Computed values

Within HSE06, rhombohedral CuPd (R3̄m, rhombohedral) (remark: doubtful: it includes the strain energy of another functional's geometry) is found to have an energy relative to the CsCl type structure of 35.16 meV/atom. Within r²SCAN, tetragonal Cd₂Mn (P4/mmm, tetragonal) (remark: not the ground state) is found to have a volume of 22.6 Å³/atom. In3TiSn2O6 (C2/m) (C2/m order with 67% unlike pairs) was studied in HSE06 (remark: doubtful), where its spin polarisation near the Fermi level equals -7.28 %. Within HSE06, Mo4AlGeC2 (P-6m2) (+2.4% biaxial strain in the (10-10) plane, other dimensions held) is found to have a calculated band gap of 0.00 eV. Bi6S2Te7 (C2/m) (-1.5% biaxial strain in the (100) plane) was studied in r2SCAN+D3(BJ), where its longest distance from Bi to its first shell of neighbours equals 3.274 Å and its strain normal to the (100) plane equals 1.288 %. Within vdW-DF-cx, tetragonal KO₆Ru₂Sc (P4/mmm, tetragonal) is found to have a volume of 11.5 Å³/atom. orthorhombic Au₃La₄Ru (Pmm2, orthorhombic) was studied in HSEsol, where its volume equals 25.9 Å³/atom. trigonal Mn₃NbZn₈ (P3m1, trigonal) (pressurized to 10 GPa) was studied in r²SCAN, where its lattice constant a equals 4.851 Å, its lattice constant c equals 7.895 Å, its density equals 8.059 g/cm³, its mean distance to the nearest neighbour equals 2.517 Å, its shortest distance from Mn to its first shell of neighbours equals 2.768 Å and its longest distance from Mn to its first shell of neighbours equals 3.018 Å. orthorhombic ordered Ba₀.₅Sr₀.₅AgAs₀.₅Sb₀.₅ (Imm2, orthorhombic) was studied in r²SCAN, where its lattice constant a equals 4.710 Å, its lattice constant b equals 17.74 Å, its lattice constant c equals 8.163 Å, its density equals 6.208 g/cm³ and its mean distance to the nearest neighbour equals 2.952 Å. monoclinic ordered ZnSi₀.₂₅Ge₀.₇₅O₃ (Cm, monoclinic) (under biaxial strain of +3% in the (010) plane) was studied in evGW0@r2SCAN, where its calculated smallest direct gap equals 6.076 eV. tetragonal CoNi₄W₃ (P4/mmm, tetragonal) was studied in PET-OMat-S (machine-learned potential), where its formation energy equals 0.09 eV/atom. orthorhombic ordered BaPdSe₀.₅S₁.₅ (Ima2, orthorhombic) was studied in HSE12 (remark: doubtful: it includes the strain energy of another functional's geometry), where its energy relative to the Pm order equals -1.545 meV/atom. Within MACE-MPA-0 (machine-learned potential), cubic AsBi₂NNi₆ (Fm3̄m, cubic) is found to have a lowest optical phonon at the zone centre (negative if imaginary) of 24.20 cm⁻¹. Experimentally, unstrained GaP (zincblende, F-43m) has a bulk modulus of 87.4 GPa (EXAFS). cubic GaP (Pa3̄, cubic) (in the unit cell of GaAs) was studied in r²SCAN, where its bulk modulus equals 45 GPa. monoclinic AuInPd₄ (C2/m, monoclinic) (under biaxial strain of +1.6% in the (001) plane) was studied in TM, where its density of states within about 0.2 eV of the Fermi level equals 0.496 states/eV per atom. triclinic AgAlCu₂Ni₁₂ (P1̄, triclinic) was studied in r²SCAN, where its density of states within about 0.4 eV of the Fermi level equals 0.944 states/eV per atom, its spin polarisation near the Fermi level equals -62.42 % and its largest spin moment on one atom equals 0.694 μB.